DFT results

CdGeSb2Te4I2 (space group P-3m1, #164) | r²SCAN | formation energy: -0.28 eV/atom
SiP4SeCl2 (space group P21/c, #14) | r²SCAN | calculated Kane energy of the transition across the least direct gap: 2.23 eV
TlBa2Hg2V3O12 (space group I41/acd, #142) | r²SCAN | formation energy: -2.25 eV/atom
KZn2O2 (space group I4/mmm, #139) | r²SCAN | formation energy: -1.05 eV/atom